Within r2SCAN, beta-Sn is found to have a lattice parameter a of 5.865 Å, a unit-cell parameter c of 3.205 Å, a crystal density of 7.150 g/cc, an average nearest-neighbor distance of 3.040 Å, a shortest Sn–neighbor distance in the first coordination shell of 3.040 Å and a longest Sn–neighbour distance in the first coordination sphere of 3.205 Å. When it is measured, a = 5.831, c = 3.182 Å (β) and the density is 7.265 g/cm³ (white).
Mg5ZnO6 (space group P-4m2) was studied in r2SCAN, where its lattice parameter a equals 5.574 Å, its unit-cell parameter c equals 5.564 Å, its crystal density equals 2.718 g/cc, its average nearest-neighbor distance equals 1.965 Å, its shortest Zn–neighbor distance in the first coordination shell equals 1.988 Å and its longest Zn–neighbour distance in the first coordination sphere equals 1.988 Å.